Formula  Space group  System  Functional  Remark  Result
ordered Mg0.5Cd0.5GeP2  I-4  -  r2SCANh  -  formation energy from the elements -0.3 eV atom⁻¹
Ta4GeC2  Cmcm  -  r2SCAN meta-GGA  -  G-modulus 105 GPa; tensile modulus 278 GPa
LaInS3  Pnma  temperature: 300  r2SCAN+rVV10  -  lattice contribution to the c-axis thermal conductivity at room temperature from Boltzmann transport theory at the r2SCAN level 2.00 W/mK
Mn2Ge3O8  C2/m  -  r2SCAN+U  -  calculated density 5.43 g/cc; E_hull (compound itself excluded from the hull) 4 meV/atom
Ag2CdSiSeS3  Cm  -  DD-RSH-CAM with spin-orbit coupling  -  calculated smallest vertical gap relative to the band gap E_g, both from DD-RSH-CAM 0.17 eV
InV2Cl6  P-31m  -  r2SCAN meta-GGA  the magnetic order is undecided  largest atomic magnetic moment 2.17 μB; volume magnetization μ_0M 0.25 T; E(lowest non-FM order) − E(FM) 1 meV per magnetic atom
Hf5N2  C2/c  (100) surface  r2SCAN meta-GGA  -  surface energy 2.3 J m-2
Tb2Mg  I4/mmm  -  r2SCAN meta-GGA  -  intermediate principal plasma energy normalized to the largest 1; solar absorptance of a flat surface 41 %; visible light transmission (VLT) at 10 nm film thickness 22 %; plasmonic quality factor −ε_1/ε_2 at 350 nm 0.51; reflectance R at λ = 350 nm 50 %; reflectance contrast between polarisations at 350 nm 13 points
Ca3ZnO  Imma  -  r2SCAN meta-GGA  -  calculated density 3.03 g/cc; E_hull (compound itself excluded from the hull) 54 meV/atom; atomisation energy per atom 3.45 eV atom⁻¹; DOS(E_F) 0.54 per eV per atom
HfFe2Si2  Pbcm  (011) surface  r2SCAN meta-GGA  -  surface energy 1.9 J m-2
LiCaNi2Ge2  P-3m1  (10-12) surface, no spin  r2SCAN meta-GGA  -  E_vac − E_F 3.8 eV
Sr2Nb2O7  Cmc21  -  HSE06 hybrid DFT  -  high-frequency dielectric constant 4.07; lowest optical phonon frequency ω_opt(Γ) 49 cm-1; ω_max(Γ) with LO–TO splitting 889 cm-1
Rh3Te2  Cmcm  (021) surface  r2SCAN+rVV10  -  surface energy 1.2 J m-2
Pd5AlSb  P4/mmm  (113) surface  r2SCAN meta-GGA  -  E_vac − E_F 4.7 eV
Sc4Ga2O  I4/mmm  -  r2SCAN meta-GGA  without scattering by electrons; metallic, and in good metals electrons carry most of the heat; the lattice part leaves out scattering by electrons, so may be too high  r2SCAN phonon thermal conductivity in the a direction at room temperature from Boltzmann transport theory 8.39 W/mK; lattice contribution to the thermal conductivity along b at room temperature (Boltzmann transport, r2SCAN meta-GGA) 8.39 W/mK; lattice contribution to the c-axis thermal conductivity at room temperature from Boltzmann transport theory at the r2SCAN level 2.87 W/mK; r2SCAN-BTE orientationally averaged lattice thermal conductivity at room temperature in the isotopically pure limit 6.60 W/mK; largest eigenvalue of κ_lat (r2SCAN, phonon BTE, T = 300 K) 8.39 W/mK
Ta5Ge2As  I4/mcm  -  r2SCAN+rVV10  -  calculated density 14.31 g/cc; E_hull (compound itself excluded from the hull) 72 meV/atom; atomisation energy per atom 6.96 eV atom⁻¹; DOS(E_F) 0.46 per eV per atom